At the LAK level, Ni5Ag4 in I4/mmm shows a density of states N(E) averaged over approximately EF ± 0.2 eV of 0.855 states/eV per atom, a spin polarization around the Fermi energy of -66.44 % and a largest local spin magnetic moment μ_spin of 0.730 μB.

According to r2SCAN, FeCoPt in P63/mmc has a V/N of 13.0 Å^3/atom.

At the SevenNet-l3i5 (machine-learned potential) level, YGeTaO6 in P-31c, #163 (keeping the YTiTaO6 lattice) shows an elastic stiffness coefficient c44 of 65.44 GPa, a Voigt-Reuss-Hill Poisson ratio ν_VRH of 0.295, a polycrystalline longitudinal sound velocity of 6.007 km s⁻¹, a polycrystalline shear wave velocity of 3.240 km s⁻¹ and a θD from the mean sound velocity of 460.6 K.

At the CAM-B3LYP level, Ga2TeSe4 in I4/m, #87 (ε_[001] = +1%, uniaxial) shows a V/N of 29.1 Å^3/atom.

At the r2SCAN level, V2CoIrSi2 in P-4m2, #115 (uniaxial strain ∥ [110]: +2%, transverse dimensions constant) shows a calculated band-gap energy of 0.45 eV.

According to LAK, WTi2Mo2C5 in R3m, #160 has a density of states N(E) averaged over approximately EF ± 0.2 eV of 0.456 states/eV per atom.

At the vdW-DF3-opt2 level, Cs4CdAs2 in R-3m, #166 shows a hole effective mass (harmonic mean over directions) of 1.141 m_0.

According to vdW-DF-cx, C26H16S2 in P2/c (remark: doubtful: it includes the strain energy of another functional's geometry) has an E_form of 0.15 eV atom⁻¹.

At the PET-OMat-S (machine-learned potential) level, Zr5Ru4In in P4/mmm, #123 shows a G_VRH of 49.23 GPa, an E_VRH of 131.0 GPa, an elastic stiffness coefficient c11 of 269.7 GPa, an elastic stiffness coefficient c12 of 71.17 GPa, an elastic stiffness coefficient c13 of 109.8 GPa and an elastic stiffness coefficient c33 of 122.0 GPa.

According to r2SCAN, BaGaBO4 in Pnma has an E_form of -2.67 eV atom⁻¹.

At the LDA level, IrCu in Pm-3m shows a density of states N(E) averaged over approximately EF ± 0.2 eV of 1.643 states/eV per atom, an average Fermi velocity of 3.302 10⁵ m/s and a largest local spin magnetic moment μ_spin of 0.000 μB.

As measured, unstrained Ni (fcc, Fm-3m) has a saturation moment per atom of 0.6 μB. At the LDA level, hcp Ni in P63/mmc (-1% biaxial strain in the (10-10) plane) shows a total magnetic moment per atom of 0.58 μB per atom.

At the SOGGA level, MgSnSe2 in P4/nmm, #129 shows an E_form of -0.79 eV atom⁻¹.

At the PBEsol level, CaGeTe2 in P4/mmm shows an electron effective mass m* of 0.12 m_0.

According to GFN1-xTB (tight binding), Pb4MgSeTe4 in I4/mmm, #139 has a lowest optical phonon frequency at Γ (imaginary shown as negative) of -125.1 cm-1.

At the r2SCAN level, PtGeS in Pca21 shows a lattice parameter along the a axis of 5.896 Å, a cell parameter along the b axis of 5.936 Å, a cell parameter along the c axis of 5.868 Å, a volumetric mass density of 9.696 g/cm^3 and a mean nearest-neighbor separation of 2.370 Å.